Simulation summary

| crystal | system | functional | d_min(Cu_molecule–Ru_surface) [Å] | d_min(O_molecule–Ru_surface) [Å] | d(Cu_mol···N_inh), shortest [Å] | Cu height of the precursor above the pristine layer's top heavy atom [Å] | total Bader charge of the adsorbed molecule [e] |
|---|---|---|---|---|---|---|---|
| clean Ru(0001) | bis(hexafluoroacetylacetonato)copper adsorbed on a full inhibitor layer of aniline (bound by aniline → C6H6N* + ½ H2; 1.9 per nm²), in-plane cell area 1.57 nm² | r²SCAN+rVV10 | 2.80 | 2.23 | 1.89 | 0.3 | -0.93 |